DFT results

otherwise clean adatom-terminated Si(111)(2×2), reaction I* + H* → HI(g) (recombinative desorption) at an adatom and the nearest rest atom (Si-I and Ge-H), 1.54 nm² supercell | rev-vdW-DF2//r²SCAN+rVV10 (remark: not checked against measurements) | reaction energy to the separated products: 1.97 eV
inward migration of O at the mixed Mo/Si-terminated (110) surface of tetragonal MoSi2, adsorbed oxygen at 9.3 atoms per nm² (5 per cell), only the most loosely bound atom below the surface, moving from its most favorable site at most 2.15 Å deep to the most favorable one between 2.15 and 4.3 Å deep | RPBE on rescaled rev-vdW-DF2 geometries (remark: not checked against measurements; metastable, as a structure with a displaced host atom lies lower; the saddle leads to a state with a displaced host atom; not the effective barrier, as the route passes a lower minimum that would trap the atom) | energy of the saddle point relative to the starting site, without zero-point energy: 2.54 eV